Q: What does HSE06+D3(BJ) give for LaH2I [R-3m]?
A: The computed band-gap energy is 3.04 eV.

Q: What does r²SCAN0 give for rhombohedral Al7PAs2Sb4 [No. 160]?
A: The computed band-gap energy is 1.95 eV.

Measurements on Li3N (P6/mmm) find a band gap of 2.2 eV (300 K).
Q: What does DFT-HSE06 give for Li3N [Cmcm]?
A: The computed band-gap energy is 2.31 eV.

Q: What does revM06 give for monoclinic Pb4Zn2Se3Te3 [No. 12]?
A: The computed band-gap energy is 2.29 eV.

Q: What does DFT-r2SCAN give for kaliochalcite (KH3Cu2S2O10)?
A: The computed band-gap energy is 1.14 eV.

Task: estimate the DFT (LDA) result for tetragonal TiTa2Mo5 [No. 139] (+0.8% axial strain in the [110] direction).
Answer: computed band-gap energy 0.00 eV

Q: What does r²SCANh give for tetragonal Pb2ZrTiN4 [No. 99] (in the unit cell of Ba2ZrTiN4)?
A: The computed band-gap energy is 1.16 eV.

Task: estimate the SCAN result for trigonal ZnSnSeTe [No. 156] (in the unit cell of CdSnSeTe) (remark: doubtful: the gap is so narrow that the bands may be crossed or inverted).
Answer: computed band-gap energy 0.07 eV